First-principles data

revTPSS predicts that SrBaPb2S6 (I-42m) (remark: doubtful: it includes the strain energy of another functional's geometry) has a formation energy of -0.97 eV per atom. LDA gives CuSbBr4 (P2/m) a shortest distance from Cu to its first shell of neighbours of 2.532 Å and a longest distance from Cu to its first shell of neighbours of 2.640 Å. r2SCAN gives TiNbO4 (Pmma) a volume of 18.2 Å³ per atom. PBE+D3(BJ) predicts that InAlPAs (P3m1) has a volume of 24.0 Å³ per atom. PBE gives HgPdO2 (Pmna) a volume of 15.3 Å³ per atom. PBEsol predicts that DyZnTl (P63/mmc) (on the lattice of LaZnTl) has a net magnetic moment of 1.57 μB per atom. PBE+D3 gives CdZnSSe (P3m1) an elastic constant C33 of 120.2 GPa, an elastic constant C44 of 16.19 GPa, a Poisson's ratio (Hill average) of 0.368, a longitudinal speed of sound in a polycrystal of 4.235 km/s, a transverse speed of sound in a polycrystal of 1.934 km/s and an elastic Debye temperature of 226.3 K. PBE+D3(BJ) predicts that GeSiP2Cl2 (Pmm2) has a density of states within about 0.2 eV of the Fermi level of 0.387 states/eV per atom.